DFT results

According to PBEsol, NbWAu8 (space group No. 83) (remark: doubtful: two programs disagree under PBEsol) has a refractive index at 589 nm of 3.798, a refractive index at 193 nm of 1.325 and a k at 193 nm of 2.106.